WMoTe$_4$ (space group Cm, #8), -1% isotropic strain within the (100) plane / rev-vdW-DF2 / E(ε) − E(0): 2.601 meV per atom / average in-plane stress (tensile positive): -1.501 GPa